Simulation summary

amorphous SiO2 with 4.1 OH per nm², reaction [C4H10O2Si]H* + Ru(EtCp)2 → [C4H10O2Si]Ru(EtCp)* + EtCpH (Ru(EtCp)2 = bis(ethylcyclopentadienyl)ruthenium) at a full inhibitor layer of butyltrihydroxysilane (bound by Si(nBu)(OH)3 + H* → SiC4H11O2* + H2O; 2.8 per nm²), less one molecule per cell,, 1.45 nm² cell | optB88-vdW//r²SCAN+rVV10 (remark: not checked against measurements; an unconfirmed saddle; one patch of a glass that a learned potential made; the slab has a lower form) | apparent activation energy relative to the separated reactants 0.63 eV | activation barrier relative to the adsorbed state 2.02 eV
bare W(110), reaction Si2Cl6 → Si(SiCl3)Cl2* + Cl* at a full inhibitor layer of butanethiol (bound by BuSH → C4H9* + S* + ½ H2; 2.7 per nm²), less one molecule per cell,, 1.48 nm² cell, gas at 10 Pa | transition-state theory on rev-vdW-DF2//r²SCAN+rVV10 (remark: not checked against measurements; the product can fall back, so it assumes a further step that takes 1 s; with estimated vibrations) | log10 of the net rate per site in s⁻¹ at 250 °C, ignoring competing reactions 4.1 | log10 of the net rate per site in s⁻¹ at 400 °C, ignoring competing reactions 1.6 | log10 of the net rate per site in s⁻¹ at 550 °C, ignoring competing reactions -1.3
gas-phase reaction Ru(EtCp)Me(CO)2 + SiH4 → Ru(EtCp)H(CO)2 + SiH3Me | PBE0-D3(BJ) (remark: not checked against measurements; oxidative addition wasn't searched) | one-step enthalpic barrier at 298 K, measured from the isolated reactants 204.8 kJ/mol | ΔS_act at 298 K, 1 bar (one step, reactants at infinite separation) -140 J/(mol K)
Ni(111) with adsorbed Al(CH3)Cl | rev-vdW-DF2 (remark: some starts fell apart, so it may be short-lived) | shortest adsorbate-to-substrate Al–Ni bond distance 2.38 Å | shortest adsorbate-to-substrate Cl–Ni bond distance 2.33 Å | adsorbate Al–C bond length 1.96 Å | adsorbate C–H bond length 1.10 Å | adsorbate Al–Cl bond length 2.29 Å
gaseous Co(SiCl3)(CO)3⁺, doublet, cation of: tricarbonyl(trichlorosilyl)cobalt | ωB97X-D3(BJ) | distance between the cobalt and silicon atoms 2.206 Å | smallest cobalt–carbon internuclear separation (central atom to ligand) 1.883 Å | longest center-to-ligand Co–C distance 1.935 Å | smallest C–Co–C bond angle 100 deg | max. bond angle C-Co-C 102 deg | C-Co-Si bond angle (min.) 92 deg
monoclinic ZrO2 [P21/c], C on O's site next to a vacancy of O, charge 0, on the O site with 3 Zr at 2.05 to 2.16 Å and the O site with 4 Zr at 2.15 to 2.27 Å, atom: C with 4 Zr at 2.09 to 2.26 Å and 1 O at 2.71 Å, part of the defect | PBEsol ΔSCF on r²SCAN geometries (remark: such values missed their lab check; less sure, as charge may have moved towards the hole) | C 1s core-level binding energy shift relative to interstitial C in charge state +4 -10.32 eV
Si–Si bond cleavage by water in the Si cluster model SiH2(OH)-Si(SiH3)3 in the aqueous phase, in neat water with 3 additional explicit waters, direct route without adduct formation | r²SCAN-D4/SMD//B3LYP-D4 (remark: this method missed its lab check) | Gibbs free energy barrier at 25 °C (largest rise from the reactants or any preceding minimum) 70.6 kJ/mol | log10(k_Eyring/s⁻¹) per bond at 25 °C in pure water 0.4
hcp Ti (11-21)[1-100] symmetric tilt grain boundary containing Cd, A = 0.74 nm² per solute | RPBE (remark: only its sign in r2SCAN was checked against measurements; the host has moments that may be an artifact) | solute-induced change in the work of separation per solute atom in the Rice-Wang model, solute staying where cleavage leaves it (negative = embrittling) -1.02 eV